Calculated properties

## amorphous gallium-zinc oxide (1:1 Ga:Zn), O atom (bonded to 2 Ga and 1 Zn; 3.62 Å from the defect) at an O vacancy (charge +2; the missing O was bonded to 2 Ga and 2 Zn; nearest metals Ga at 1.8 Å, Ga at 2.0 Å, Zn at 2.1 Å, Zn at 2.6 Å and Zn at 3.4 Å)
r2SCAN results
remark: not checked against measurements; a learned potential made the glass; without the cell's charged background, about 0.2 eV higher per unit of positive charge; with the core hole its sign may differ
O 1s XPS binding energy shift (initial-state approximation) referenced to the mean of all O sites in the defect-free film: 0.55 eV
initial-state ΔBE(O 1s) vs. the same atom without the defect: 0.16 eV

## amorphous In-Ga-Zn oxide (In:Ga:Zn = 2:1:3), O atom (bonded to 2 In and 2 Zn; 3.43 Å from the defect) at an O vacancy (charge 0; the missing O was bonded to 3 In and 1 Zn; nearest metals Zn at 1.9 Å, In at 1.9 Å, In at 2.1 Å, In at 2.3 Å and Ga at 3.3 Å)
r2SCAN results
remark: not checked against measurements; a learned potential made the glass; with the core hole its sign may differ
O 1s XPS binding energy shift (initial-state approximation) referenced to the mean of all O sites in the defect-free film: 0.06 eV
initial-state ΔBE(O 1s) vs. the same atom without the defect: -0.01 eV

## amorphous In-Ga-Zn-O (In:Ga:Zn = 5:1:6), O atom (bonded to 1 In, 1 Ga and 1 Zn; 3.25 Å from the defect) at an O vacancy holding two H (charge 0; as one H on metal and a hydroxyl; the missing O was bonded to 2 In and 1 Ga; nearest metals Ga at 1.9 Å, In at 2.3 Å, In at 2.5 Å, Zn at 3.2 Å and Zn at 3.8 Å)
r2SCAN results
remark: not checked against measurements; a learned potential made the glass; it may ionize in a larger cell; with the core hole its sign may differ
O 1s XPS binding energy shift (initial-state approximation) referenced to the mean of all O sites in the defect-free film: -0.26 eV
initial-state ΔBE(O 1s) vs. the same atom without the defect: -0.07 eV

## amorphous gallium-zinc oxide (5:1 Ga:Zn), O atom (bonded to 2 Ga and 1 Zn; 3.00 Å from the defect) at an O vacancy holding one H (charge -1; as H on metal; the missing O was bonded to 3 Ga; nearest metals Ga at 1.8 Å, Ga at 1.8 Å, Ga at 1.9 Å, Zn at 3.6 Å and Ga at 3.6 Å)
r2SCAN results
remark: not checked against measurements; a learned potential made the glass; metals trap two of the electrons; without the cell's charged background, about 0.2 eV higher per unit of positive charge; with the core hole its sign may differ
O 1s XPS binding energy shift (initial-state approximation) referenced to the mean of all O sites in the defect-free film: -0.13 eV
initial-state ΔBE(O 1s) vs. the same atom without the defect: -0.07 eV

## amorphous indium-gallium oxide (1:2 In:Ga), O atom (bonded to 3 Ga; 2.58 Å from the defect) at an O vacancy (charge +2; the missing O was bonded to 1 In and 2 Ga; nearest metals Ga at 2.0 Å, Ga at 2.3 Å, In at 2.5 Å, Ga at 2.9 Å and Ga at 3.1 Å)
r2SCAN results
remark: not checked against measurements; a learned potential made the glass; without the cell's charged background, about 0.2 eV higher per unit of positive charge; with the core hole its sign may differ
O 1s XPS binding energy shift (initial-state approximation) referenced to the mean of all O sites in the defect-free film: 0.58 eV
initial-state ΔBE(O 1s) vs. the same atom without the defect: 0.35 eV

## amorphous In-Ga-Zn-O (In:Ga:Zn = 2:1:1), O atom (bonded to 2 In and 1 Ga; to 3 In and 1 Ga without the defect; 2.70 Å from the defect) at an O vacancy holding two H (charge 0; as two H on metals; the missing O was bonded to 3 In; nearest metals In at 1.9 Å, In at 2.1 Å, In at 2.3 Å, In at 3.1 Å and Ga at 3.4 Å)
r2SCAN results
remark: not checked against measurements; a learned potential made the glass; with the core hole its sign may differ
O 1s XPS binding energy shift (initial-state approximation) referenced to the mean of all O sites in the defect-free film: -0.13 eV
initial-state ΔBE(O 1s) vs. the same atom without the defect: -0.18 eV

## amorphous In-Ga-Zn-O (In:Ga:Zn = 1:1:2), O atom (bonded to 1 In and 3 Zn; 3.30 Å from the defect) at an O vacancy holding one H (charge -1; as H on metal; the missing O was bonded to 1 In, 1 Ga and 2 Zn; nearest metals In at 1.7 Å, Zn at 2.1 Å, Zn at 2.2 Å, Ga at 2.6 Å and Ga at 3.5 Å)
r2SCAN results
remark: not checked against measurements; a learned potential made the glass; metals trap two of the electrons, and in HSE06 such forms are almost never as stable as charge +1; without the cell's charged background, about 0.2 eV higher per unit of positive charge; with the core hole its sign may differ
O 1s XPS binding energy shift (initial-state approximation) referenced to the mean of all O sites in the defect-free film: 0.23 eV
initial-state ΔBE(O 1s) vs. the same atom without the defect: 0.08 eV

## amorphous indium-zinc oxide (1:2 In:Zn), O atom (bonded to 2 In and 1 Zn; to 3 In and 2 Zn without the defect; 3.47 Å from the defect) at an O vacancy holding one H (charge +1; as H on metal; the missing O was bonded to 3 In and 2 Zn; nearest metals Zn at 1.9 Å, In at 2.1 Å, In at 2.5 Å, In at 2.7 Å and Zn at 2.7 Å)
r2SCAN results
remark: not checked against measurements; a learned potential made the glass; without the cell's charged background, about 0.2 eV higher per unit of positive charge; with the core hole its sign may differ
O 1s XPS binding energy shift (initial-state approximation) referenced to the mean of all O sites in the defect-free film: -0.32 eV
initial-state ΔBE(O 1s) vs. the same atom without the defect: -0.27 eV

## amorphous In-Ga-Zn-O (In:Ga:Zn = 2:3:1), O atom (bonded to 1 In and 2 Ga; 3.39 Å from the defect) at an O vacancy with one H 2.9 Å away (charge -1; as H on metal; the missing O was bonded to 1 In and 2 Ga; the metals nearest to the vacant site are Ga at 1.4 Å, Ga at 1.6 Å, In at 2.2 Å, Ga at 2.8 Å and Ga at 3.5 Å)
r2SCAN results
remark: not checked against measurements; a learned potential made the glass; metals trap two of the electrons, and in HSE06 such forms are almost never as stable as charge +1; without the cell's charged background, about 0.2 eV higher per unit of positive charge; with the core hole its sign may differ
O 1s XPS binding energy shift (initial-state approximation) referenced to the mean of all O sites in the defect-free film: 0.17 eV
initial-state ΔBE(O 1s) vs. the same atom without the defect: 0.00 eV

## amorphous In-Ga-Zn-O (In:Ga:Zn = 3:1:1), O atom (bonded to 2 In, 1 Ga and 1 Zn; 2.38 Å from the defect) at an O vacancy with one H 2.8 Å away (charge -1; as H on metal; the missing O was bonded to 3 In; the metals nearest to the vacant site are In at 1.6 Å, In at 1.8 Å, In at 2.3 Å, In at 3.2 Å and Ga at 3.6 Å)
r2SCAN results
remark: not checked against measurements; a learned potential made the glass; it may ionize in a larger cell; metals trap two of the electrons, and in HSE06 such forms are almost never as stable as charge +1; without the cell's charged background, about 0.2 eV higher per unit of positive charge; with the core hole its sign may differ
O 1s XPS binding energy shift (initial-state approximation) referenced to the mean of all O sites in the defect-free film: 0.32 eV
initial-state ΔBE(O 1s) vs. the same atom without the defect: -0.09 eV

## amorphous indium-zinc oxide (1:3 In:Zn), O atom (bonded to 1 In and 2 Zn; to 1 In and 3 Zn without the defect; 1.47 Å from the defect) at interstitial H (charge +1; as a hydroxyl; nearest metals Zn at 2.4 Å, Zn at 2.4 Å, Zn at 2.5 Å, Zn at 2.5 Å and In at 3.0 Å)
r2SCAN results
remark: not checked against measurements; a learned potential made the glass; includes a lasting rearrangement of the glass; without the cell's charged background, about 0.2 eV higher per unit of positive charge; with the core hole its sign may differ
O 1s XPS binding energy shift (initial-state approximation) referenced to the mean of all O sites in the defect-free film: -0.30 eV
initial-state ΔBE(O 1s) vs. the same atom without the defect: 0.13 eV

## amorphous In-Ga-Zn oxide (In:Ga:Zn = 2:1:2), O atom (bonded to 1 Ga and 3 Zn; 3.65 Å from the defect) at interstitial H (charge -1; as H on metal; nearest metals Zn at 1.7 Å, Zn at 1.7 Å, In at 3.2 Å, In at 3.2 Å and Zn at 3.5 Å)
r2SCAN results
remark: not checked against measurements; a learned potential made the glass; usually not the lowest form at this charge; without the cell's charged background, about 0.2 eV higher per unit of positive charge; with the core hole its sign may differ
O 1s XPS binding energy shift (initial-state approximation) referenced to the mean of all O sites in the defect-free film: -0.14 eV
initial-state ΔBE(O 1s) vs. the same atom without the defect: 0.22 eV

## amorphous indium-gallium oxide (2:1 In:Ga), O atom (bonded to 4 In; 3.55 Å from the defect) at an O vacancy (charge +2; the missing O was bonded to 2 In and 1 Ga; nearest metals Ga at 1.9 Å, In at 2.5 Å, In at 2.8 Å, In at 3.2 Å and In at 3.6 Å)
r2SCAN results
remark: not checked against measurements; a learned potential made the glass; includes a lasting rearrangement of the glass; without the cell's charged background, about 0.2 eV higher per unit of positive charge; with the core hole its sign may differ
O 1s XPS binding energy shift (initial-state approximation) referenced to the mean of all O sites in the defect-free film: -0.04 eV
initial-state ΔBE(O 1s) vs. the same atom without the defect: 0.01 eV

## amorphous In-Ga-Zn-O (In:Ga:Zn = 1:3:6), O atom (bonded to 2 Ga and 1 Zn; 3.74 Å from the defect) at interstitial H (charge +1; as a hydroxyl; nearest metals Ga at 2.5 Å, Zn at 2.6 Å, In at 3.0 Å, Zn at 3.0 Å and Zn at 3.1 Å)
r2SCAN results
remark: not checked against measurements; a learned potential made the glass; without the cell's charged background, about 0.2 eV higher per unit of positive charge; with the core hole its sign may differ
O 1s XPS binding energy shift (initial-state approximation) referenced to the mean of all O sites in the defect-free film: 0.27 eV
initial-state ΔBE(O 1s) vs. the same atom without the defect: 0.16 eV

## amorphous In-Ga-Zn-O (In:Ga:Zn = 3:2:1), O atom (bonded to 2 In and 1 Ga; to 2 In and 2 Ga without the defect; 2.57 Å from the defect) at interstitial H (charge -1; as a hydroxyl; nearest metals Ga at 2.4 Å, In at 2.7 Å, Ga at 2.8 Å, Ga at 3.0 Å and Ga at 3.0 Å)
r2SCAN results
remark: not checked against measurements; a learned potential made the glass; metals trap two of the electrons, and in HSE06 such forms are almost never as stable as charge +1; without the cell's charged background, about 0.2 eV higher per unit of positive charge; with the core hole its sign may differ
O 1s XPS binding energy shift (initial-state approximation) referenced to the mean of all O sites in the defect-free film: -0.73 eV
initial-state ΔBE(O 1s) vs. the same atom without the defect: -0.54 eV

## amorphous indium-zinc oxide (2:1 In:Zn), O atom (bonded to 3 In; 3.30 Å from the defect) at an O vacancy holding one H (charge -1; as H on metal; the missing O was bonded to 3 In; nearest metals In at 1.8 Å, In at 2.1 Å, In at 2.7 Å, In at 3.5 Å and In at 3.6 Å)
r2SCAN results
remark: not checked against measurements; a learned potential made the glass; it may ionize in a larger cell; metals trap two of the electrons, and in HSE06 such forms are almost never as stable as charge +1; without the cell's charged background, about 0.2 eV higher per unit of positive charge; with the core hole its sign may differ
O 1s XPS binding energy shift (initial-state approximation) referenced to the mean of all O sites in the defect-free film: -0.55 eV
initial-state ΔBE(O 1s) vs. the same atom without the defect: 0.02 eV